Calculated properties

CrO6SbTc in P42nm
functional: r²SCAN+U
theoretical minimum direct band gap: 1.72 eV